Simulation summary

At the r2SCAN+U+rVV10 level, KCoScBr6 (space group C2) shows a formation energy from the elements of -1.52 eV per atom. At the r²SCAN level, tetragonal Sc₂NiAl₄Si₂ (space group I4/mmm) shows a reflection dip wavelength λ_dip of 540 nm and a dip reflectance of 48 %. At the r²SCAN level, tetragonal Ca₂Rh₂Sn (space group P4/mbm) shows an absorptive part ε2 of the interband dielectric function averaged from 800 to 2500 nm of 23. At the r²SCAN level, FeRh2Ir5 (space group I4/mmm) shows a largest on-site spin moment (sphere-integrated) of 3.20 μB. At the r2SCAN+rVV10 level, orthorhombic K₂LiAgSe₂ (space group Ibam) shows a hole effective mass along c of 0.62 m0 and an effective mass of holes in the a direction of 0.84 m0. At the r²SCAN level, Ir2InB2 (space group Fddd) shows a 400–700 nm absorption cross section per volume of a sphere in water in the small-particle limit of 9.2 μm²/μm³ and a 700–1350 nm absorption cross section per volume of a sphere in water in the small-particle limit of 6.5 μm²/μm³. According to r²SCAN, Zr9W4Ni (space group P63/mmc) has a reflectivity at 450 nm of 55 %, a reflectivity at 550 nm of 57 %, a reflectivity at 633 nm of 59 % and a reflectivity at 650 nm of 61 %. At the r²SCAN level, tetragonal Sc₂ZrIr₃ (space group P4/mmm) shows a 400–700 nm absorption cross section per volume of a sphere in water in the small-particle limit of 18 μm²/μm³ and a 700–1350 nm absorption cross section per volume of a sphere in water in the small-particle limit of 4.2 μm²/μm³. At the r²SCAN level, monoclinic Ba₃AgAl (space group P2₁/m) (remark: metallic, and in good metals electrons carry most of the heat) shows a bulk-to-shear modulus ratio of 2.34, a longitudinal sound velocity of 2.48 km/s, a transverse wave speed cT of 1.29 km/s, a Debye sound velocity vD of 1.45 km/s, a ΘD of 124 K and a κ_min of 0.23 W/(m·K). According to r2SCAN+rVV10, tetragonal MgInGaSe₄ (space group I4̄) has an n-type DOS effective mass of 0.19 m0, an effective density of states at the conduction band edge at 300 K of 2.1e+18 cm⁻³, an energy of the next conduction band above the lowest one of 1.01 eV, an effective mass of a hole (m*h) of 0.94 m0, a valence band DOS mass of 2.9 m0 and a hole effective density of states (Nv) at 300 K of 1.3e+20 cm⁻³. At the r2SCAN+rVV10 shifted to the HSE06 gap level, monoclinic NaTlCeS₃ (space group P2₁/m) shows a calculated absorption onset energy minus bandgap of 0.20 eV, a direct absorption onset at α = 10 μm⁻¹ of 2.25 eV, a direct absorption coefficient at 589 nm of 8.0 per μm and an ideal solar cell efficiency for a 0.5 μm thick absorber with direct absorption only of 26.5 %. According to r2SCAN+U+rVV10, Na3Tl3VBr8 (space group R-3m) has an n-type DOS effective mass of 0.53 m0, an effective density of states at the conduction band edge at 300 K of 9.6e+18 cm⁻³, a separation between the lowest conduction band and the next one of the same spin of 0.38 eV, a spin splitting between the conduction band edges of 0.01 eV, an effective mass of a hole (m*h) of 4.9 m0 and a valence band DOS mass of 7.1 m0.